Calculated properties

| Crystal | Space group | System | Method | Remark | Result |
|---|---|---|---|---|---|
| amorphous In-Zn mixed oxide with a molar In-to-Zn ratio of 2:1 | - | O atom (neighbours In at 2.02 Å (which has 5 O), In at 2.11 Å (6 O), In at 2.12 Å (6 O); 2.58 Å from the defect) at interstitial H (charge -1; as H on metal; nearest metals In at 1.8 Å, In at 2.1 Å, In at 2.4 Å, Zn at 3.0 Å and Zn at 3.1 Å) | HSE06 ΔSCF on r2SCAN geometries | not checked against measurements; a learned potential made the glass; usually not the lowest form at this charge; without the cell's charged background, about 0.2 eV higher per unit of positive charge | O 1s BE shift vs. mean O BE of the defect-free film -1.11 eV |
| gaseous GeH3F | - | name: fluorogermane | binary-encounter-Bethe (BEB) theory on G0W0 levels//ωB97X-D3(BJ) | not checked against measurements | total electron ionization cross section at 200 eV 4.30 Å²; total electron ionization cross section at 500 eV 2.60 Å²; total electron ionization cross section at 1000 eV 1.59 Å² |
| (111) CdF2 | - | reaction Cd* + F* + SiI4(g) → CdI* + SiFI3(g) at a top Cd atom (originally bonded to 7 F), surface unit cell of 1.50 nm² | rev-vdW-DF2//r2SCAN+rVV10 | not checked against measurements | reaction energy for uptake of the ligand -1.68 eV |
| zinc-blende GaP | F-43m | Te on P's site next to interstitial H, charge +1, spin 1/2, about Cs symmetry, nucleus: Ga with 3 P at 2.32 to 2.36 Å, 1 H at 2.61 Å and 1 Te at 2.66 Å, 3.69 Å from the atom with the most spin | DFT-HSE06 | this charge is never the stable one; the isotropic part lacks core polarization | gallium-69 contact hyperfine constant 324 MHz; ⁶⁹Ga anisotropic hyperfine parameter b (A∥ = a + 2b) 11.2 MHz |